Computed values

PET-MAD-S 1.6 (machine-learned potential) run on Pd7Tl in Fm-3m, no. 225 finished: volume = 15.7 Å³/atom
DFT (r2SCAN) run on ordered Ba0.5Ca0.5Sc2O4 in F-43m, no. 216 finished: volume = 14.3 Å³/atom